We ran SevenNet-l3i5 (machine-learned potential) on Hf4 S4 Se1 Te3 (P1) (remark: doubtful: it includes the strain energy of another functional's geometry) and found that its energy of mixing from HfSSe and HfSTe in the C2/m structure is 2.188 meV/atom.